Computed values

## Sc₂YGaN₄ in C2/m, #12, on the lattice of Sc2InGaN4
DFT-r2SCAN results
average nearest-neighbor distance ⟨dNN⟩: 2.176 Å
average Y-site bond length (6 nearest neighbors): 2.306 Å

## Sr₂PI in P-3m1, #164
DFT-PBEsol results
minimum optical phonon frequency ω_min at the Γ point (imaginary modes negative): 38.32 cm-1
average electronic part of the relative permittivity: 5.877
orientationally averaged refractive index in the long-wavelength limit: 2.424

## ZnSn₄SeTe₄ in I4mm, #107
DFT-PBEsol results
remark: without LO-TO splitting
highest Γ-point phonon frequency: 140 cm-1

## Hf2CuAg in Cmm2
DFT-HSE06 results
computed bandgap energy: 0.00 eV

## Hf4Zr in I4/m, on the lattice of Sc4Zr
DFT-r2SCAN results
average nearest-neighbor distance ⟨dNN⟩: 3.213 Å
average Hf-site bond length (12 nearest neighbors): 3.253 Å

## wurtzite CdTe in P63mc, -0.5% uniaxial strain along [0001]
sX-LDA results
minimum optical phonon frequency ω_min at the Γ point (imaginary modes negative): 28.90 cm-1

## Ba₂BiNbO₆ in C2/m, #12, +1.6% uniaxial strain along [001]
DFT-r2SCAN results
minimum optical phonon frequency ω_min at the Γ point (imaginary modes negative): -35.66 cm-1
average electronic part of the relative permittivity: 5.484
orientationally averaged refractive index in the long-wavelength limit: 2.342

## AuGaSTe in I2₁2₁2₁, #24
rev-vdW-DF2 results
minimum optical phonon frequency ω_min at the Γ point (imaginary modes negative): -32.79 cm-1

## Co₄GaAlSn₂ in Pmmm, #47
DFT-r2SCAN results
minimum optical phonon frequency ω_min at the Γ point (imaginary modes negative): 84.87 cm-1

## Cs₆OTe₂ in Fm-3m, #225
DFT-PBEsol results
formation energy per atom: -1.09 eV atom⁻¹

## Zn₆HgS₆Se in R3m, #160
DFT-r2SCAN results
formation energy per atom: -0.85 eV atom⁻¹

## YPt₂Zn in I4/mmm, #139
PET-OMAD-S (machine-learned potential) results
bulk modulus: 142 GPa

## In₂B₃As₃Sb₂ in Imm2, #44, at 16 GPa
DFT-r2SCAN results
computed bandgap energy: 0.00 eV

## Ti₂Pt₂GeSi in P-4m2, #115
DFT-PBEsol results
remark: without LO-TO splitting
highest Γ-point phonon frequency: 340 cm-1

## LiNbO3-type zinc metatitanate
DFT-PBEsol results
remark: without LO-TO splitting
highest Γ-point phonon frequency: 767 cm-1

## CaScLi₂Ga₂ in P-3m1, #164, +4.5% biaxial strain in the (0001) plane, other dimensions held
DFT-r2SCAN results
average nearest-neighbor distance ⟨dNN⟩: 2.900 Å
min. Li–1NN distance: 2.736 Å
d_max from Li to its first coordination shell: 3.414 Å

## MgAgSe₂O₆ in C2/m, #12, -1.2% uniaxial strain along [100]
DFT-r2SCAN results
remark: without LO-TO splitting
highest Γ-point phonon frequency: 918 cm-1

## KMgCuS₂ in P2/c, #13, at 1.5 GPa
DFT-PBEsol results
volume: 21.6 Å^3/atom

## Na₂ClI in I-42d, #122
DFT-r2SCAN results
computed bandgap energy: 4.28 eV

## LaIrBiO₆ in P312, #149
r2SCAN+rVV10 results
D(E) averaged from about 0.2 eV below to about 0.2 eV above EF: 0.356 states/eV per atom
electron spin polarization in an energy window around EF: -96.33 %
largest on-site spin moment: 0.557 Bohr magnetons

## Ba3Ca2As4 in C2/m
DFT-HSE06 results
computed direct gap Eg,dir: 0.455 eV

## SrZrO₂Te in P4mm, #99
SevenNet-l3i5 (machine-learned potential) results
minimum optical phonon frequency ω_min at the Γ point (imaginary modes negative): 72.49 cm-1

## GaAl₅P₆ in P-4m2, #115, at 2 GPa
DFT-PBEsol results
minimum optical phonon frequency ω_min at the Γ point (imaginary modes negative): 76.28 cm-1
lattice thermal conductivity (κxx + κyy + κzz)/3 at 300 K: 42.30 W m-1 K-1
lattice contribution to the thermal conductivity normal to the c axis at 300 K: 47.53 W m-1 K-1
κL along the c axis at 300 K: 31.84 W m-1 K-1
average lattice thermal conductivity of the isotopically pure crystal at 300 K: 42.79 W m-1 K-1

## MnAu₂ in I4/mmm, #139
HISS results
minimum optical phonon frequency ω_min at the Γ point (imaginary modes negative): 97.58 cm-1